The (0 0 1) surface plane of N<sub>5</sub>Ta<sub>4</sub> [#87] (8.5 Å thick) was studied in PBEsol, where its surface energy equals 1.75 J/m².